When NbWMn2 in Fm-3m is calculated with DFT-LDA, the density of states within about 0.4 eV of the Fermi level is 1.370 states/eV per atom. We ran HSE06+D3 on ZrSn3Se8 in P-3m1 (+2.25% shear strain between [11-20] and [0001]) and found that its calculated band gap is 0.92 eV. We ran GGA-PBEsol on GeSiO4 in P-421m (-0.8% biaxial strain in the (100) plane) and found that its lattice constant c is 5.536 Å, its density is 5.330 g/cm³, its mean distance to the nearest neighbour is 1.788 Å, its shortest distance from O to its first shell of neighbours is 1.771 Å, its longest distance from O to its first shell of neighbours is 1.891 Å and its strain normal to the (100) plane is 0.829 %. We ran HSE on B6NP5 in Pmm2 (-3% biaxial strain in the (001) plane) and found that its lattice constant a is 3.011 Å, its lattice constant b is 9.041 Å, its lattice constant c is 4.426 Å, its density is 3.221 g/cm³, its mean distance to the nearest neighbour is 1.800 Å and its shortest distance from B to its first shell of neighbours is 1.585 Å. We ran MACE-MPA-0 (machine-learned potential) on HgMg3Se2Te2 in R3m and found that its bulk modulus is 38 GPa. When iridium diboride (IrB2) in Pmmn (at 20 GPa) is calculated with r²SCAN, the volume is 9.0 Å³/atom. When Cu6Al in R-3 is calculated with PET-OMat-S (machine-learned potential), the volume is 12.2 Å³/atom. When cesium hexafluoroiodate(V) (CsIF6) in R-3 is calculated with HSE, the lattice constant a is 8.160 Å, the lattice constant c is 8.445 Å and the density is 3.824 g/cm³. When AlAuB4 in P6/mmm is calculated with DFT-LDA, the density of states within about 0.2 eV of the Fermi level is 0.159 states/eV per atom. When HfZrSnSe6 in R-3 is calculated with rev-vdW-DF2, the formation energy is -0.98 eV/atom. We ran WC on CsCl-type CoSi in Pm-3m and found that its volume is 10.6 Å³/atom. When VTaGe in I4/mmm (on the lattice of HfTaGe) is calculated with GGA-PBEsol, the density of states within about 0.2 eV of the Fermi level is 1.043 states/eV per atom, the spin polarisation near the Fermi level is 43.23 % and the largest spin moment on one atom is 0.594 μB. We ran r²SCAN on LaLi5 in F-43m and found that its density is 2.033 g/cm³, its mean distance to the nearest neighbour is 3.057 Å, its lattice constant a is 8.278 Å and its mean distance from the Li site to its first shell of neighbours is 3.142 Å. We ran MVS on Hf4MoIr3 in I4/mmm and found that its density of states within about 0.2 eV of the Fermi level is 0.345 states/eV per atom. When LaFCl2 in P63/mmc (+1.6% biaxial strain in the (0001) plane) is calculated with HSE12s, the calculated smallest direct gap is 6.079 eV. When Ca2MgAg4In3 in P-4m2 is calculated with HSEsol, the density of states within about 0.2 eV of the Fermi level is 0.460 states/eV per atom.